gaseous Al(O2CH), name: (formato)aluminium by binary-encounter-Bethe (BEB) theory on G0W0 levels//ωB97X-D3(BJ) (remark: not checked against measurements) -> energy of the electron-impact ionisation cross-section maximum 76 eV
alpha-quartz GeO2, Al-on-Ge substitution (Al_{Ge}), charge +1, spin 1, about C2 symmetry, nucleus: O with 2 Ge at 1.72 to 1.76 Å, 2.74 Å from the atom with the most spin, mean of 2 alike by r²SCAN on HSE06 geometries -> ¹⁷O quadrupolar coupling constant CQ -7.00 MHz, net spin within the atom's Voronoi cell 0.062 electrons
WO3(001) (monoclinic, initially bare) after O → S substitution at 1.8 nm⁻², 1.08 nm² cell by rev-vdW-DF2//r²SCAN+rVV10 -> vacuum potential energy step change from the unmodified surface, relative to the deep-slab potential -0.45 eV
pristine TiN (100) facet, C atom (in C5H5Ni; bonded to H, 2 C and Ni; one of 5 alike) of reacted NiCp2 (split into C5H5Ni (on N) and C5H5 (on Ti)), coverage 0.86 per nm² by RPBE ΔSCF on r²SCAN+rVV10 geometries (remark: its lab check passed, but had no case like this; other products may be lower) -> C 1s core-level binding energy relative to EF (calibrated against one experimental peak) 284.84 eV